Crystal  Case  Method  Remark  Segregation energy from an interstitial site in bulk Mo (negative if bound) (most stable site) [eV]
B at the Σ13 (510) symmetric tilt grain boundary about [001] in bcc Mo  areal solute density 1/0.76 nm⁻²  RPBE  the same calculation in r2SCAN missed its lab check  -3.63
O at the Mo(001)/TiN(001) coincidence interface  area per solute 0.79 nm², supercell with 8:9 surface cells, rotation angle 45°, in-plane strains in TiN of -0.7% and -0.7%  GGA-PBEsol  not checked against measurements; an idealized interface, with no sites tried inside the TiN  -2.37